Within DFT-r2SCAN, BaMgInSn2 [No. 119] is found to have a quadrupole coupling size (Mg) of 2.14 MHz, a highest NQR line (Mg) of 0.642 MHz, a field gradient Vzz (In) of 1.29 ×10²¹ V/m², a field gradient's asymmetry (In) of 0.00, a quadrupole coupling size (In) of 24.1 MHz and a highest NQR line (In) of 4.02 MHz. Cr2TaSe6 [No. 12] was studied in r²SCAN+rVV10, where its quadrupole coupling size (Ta) equals 1147 MHz and its highest NQR line (Ta) equals 238 MHz. Within r²SCAN+U+rVV10, CsBaFe2Br8 [No. 1] is found to have a quadrupole coupling size (Ba) of 27.9 MHz and a highest NQR line (Ba) of 14.8 MHz. Within DFT-r2SCAN, Zr2TiAuN [No. 123] is found to have a quadrupole coupling size (Ti) of 52.2 MHz, a highest NQR line (Ti) of 11.2 MHz, a field gradient Vzz (N) of -0.88 ×10²¹ V/m², a field gradient's asymmetry (N) of 0.00, a quadrupole coupling size (N) of 0.436 MHz and a highest NQR line (N) of 0.327 MHz. KNaRhF6 [No. 149] was studied in DFT-r2SCAN, where its quadrupole coupling size (Na) equals 1.78 MHz, its highest NQR line (Na) equals 0.888 MHz, its field gradient Vzz (Rh) equals 23.6 ×10²¹ V/m², its field gradient's asymmetry (Rh) equals 0.00, its field gradient Vzz (F) equals 16.5 ×10²¹ V/m² and its field gradient's asymmetry (F) equals 0.25. Within DFT-r2SCAN, HfTiSb [No. 129] is found to have a quadrupole coupling size (Ti) of 13.0 MHz, a highest NQR line (Ti) of 2.78 MHz, a field gradient Vzz (Sb) of 0.60 ×10²¹ V/m², a field gradient's asymmetry (Sb) of 0.00, a quadrupole coupling size (Sb) of 7.83 MHz and a highest NQR line (Sb) of 2.35 MHz. Within DFT-r2SCAN, Hf2V3Cr [No. 166] is found to have a quadrupole coupling size (V) of 1.69 MHz, a highest NQR line (V) of 0.357 MHz, a field gradient Vzz (Cr) of 0.41 ×10²¹ V/m², a field gradient's asymmetry (Cr) of 0.00, a quadrupole coupling size (Cr) of 1.50 MHz and a highest NQR line (Cr) of 0.748 MHz. CeRu3B2 [No. 191] was studied in DFT-r2SCAN, where its quadrupole coupling size (B) equals 0.104 MHz and its highest NQR line (B) equals 0.052 MHz. HfPd6Cu2 [No. 12] was studied in DFT-r2SCAN, where its quadrupole coupling size (Cu) equals 11.9 MHz and its highest NQR line (Cu) equals 6.20 MHz. AlPaVO6 [No. 149] was studied in DFT-r2SCAN, where its quadrupole coupling size (V) equals 7.60 MHz, its highest NQR line (V) equals 1.62 MHz, its field gradient Vzz (O) equals -3.75 ×10²¹ V/m², its field gradient's asymmetry (O) equals 0.46, its quadrupole coupling size (O) equals 2.32 MHz and its highest NQR line (O) equals 0.671 MHz. Ti3Pt4Bi2Sb2 [No. 121] was studied in DFT-r2SCAN, where its quadrupole coupling size (Sb) equals 114 MHz and its highest NQR line (Sb) equals 34.2 MHz. Ca2Ag3Ge2 [No. 12] was studied in DFT-r2SCAN, where its quadrupole coupling size (Ge) equals 42.3 MHz and its highest NQR line (Ge) equals 6.50 MHz. Within DFT-r2SCAN, Sc2GeN [No. 166] is found to have a quadrupole coupling size (Ge) of 114 MHz, a highest NQR line (Ge) of 19.1 MHz, a field gradient Vzz (N) of 0.08 ×10²¹ V/m², a field gradient's asymmetry (N) of 0.00, a quadrupole coupling size (N) of 0.040 MHz and a highest NQR line (N) of 0.030 MHz. Tl2TiI4Cl2 [No. 12] was studied in r²SCAN+rVV10, where its quadrupole coupling size (Cl) equals 9.86 MHz and its highest NQR line (Cl) equals 4.97 MHz. ScHfZn [No. 107] was studied in DFT-r2SCAN, where its quadrupole coupling size (Hf) equals 375 MHz, its highest NQR line (Hf) equals 80.3 MHz, its field gradient Vzz (Zn) equals -3.17 ×10²¹ V/m², its field gradient's asymmetry (Zn) equals 0.00, its quadrupole coupling size (Zn) equals 9.34 MHz and its highest NQR line (Zn) equals 2.80 MHz. Within DFT-r2SCAN, ScNiC [No. 131] is found to have a quadrupole coupling size (Ni) of 19.7 MHz, a highest NQR line (Ni) of 10.2 MHz, a field gradient Vzz (C) of -2.61 ×10²¹ V/m² and a field gradient's asymmetry (C) of 0.10. Within DFT-r2SCAN, LaFe2In [No. 51] is found to have a quadrupole coupling size (In) of 73.7 MHz and a highest NQR line (In) of 11.5 MHz. Within DFT-r2SCAN, MoCrB3 [Cmcm] is found to have a quadrupole coupling size (Cr) of 8.86 MHz and a highest NQR line (Cr) of 4.68 MHz. EuH2SiO4 [No. 122] was studied in DFT-r2SCAN, where its quadrupole coupling size (O) equals 3.20 MHz and its highest NQR line (O) equals 0.853 MHz. Within DFT-r2SCAN, Sr2Mg3Au6 [R-3c] is found to have a quadrupole coupling size (Mg) of 7.48 MHz and a highest NQR line (Mg) of 2.04 MHz. BaRuAl4 [No. 51] was studied in DFT-r2SCAN, where its quadrupole coupling size (Ru) equals 59.0 MHz and its highest NQR line (Ru) equals 17.7 MHz. Within DFT-r2SCAN, AlTc3O12 [R3c] is found to have a quadrupole coupling size (Tc) of 15.1 MHz and a highest NQR line (Tc) of 2.51 MHz. Within r²SCAN+rVV10, K2LiAsBr6 [R-3] is found to have a quadrupole coupling size (Li) of 0.0089 MHz, a highest NQR line (Li) of 0.0045 MHz, a field gradient Vzz (As) of -0.059 ×10²¹ V/m², a field gradient's asymmetry (As) of 0.00, a quadrupole coupling size (As) of 0.445 MHz and a highest NQR line (As) of 0.222 MHz. Within r²SCAN+rVV10, NaLaCdCl6 [No. 163] is found to have a quadrupole coupling size (Cl) of 11.7 MHz and a highest NQR line (Cl) of 6.74 MHz.